Calculated properties

We ran RPBE on r²SCAN+rVV10 geometries on one Rh atom on suspended single-layer 1H-MoS2 with a vacancy cluster of one Mo plus its six nearest-neighbour S atoms (remark: the same calculation in r2SCAN+rVV10 missed its lab check; includes a lasting relaxation of the sheet; the empty opening is metastable) and found that its E_bind at the most favourable binding site, free-atom reference, positive when bound is 6.57 eV and its energy change from an adatom on the pristine sheet to the most stable site is -4.21 eV.